formula & space group & case & theory & result \\
\hline
C$_3$NY$_8$ & R$\bar{3}$m, no. 166 & (01$\bar{1}$5) face, terminated by 2 Y, with 2 C beneath & r2SCAN+rVV10 & work function φ 2.9 eV \\
half-Heusler titanium cobalt antimonide & - & (111) face, Sb-terminated, with Co beneath, from the bulk band edges & r2SCAN & ionisation energy 5.0 eV \\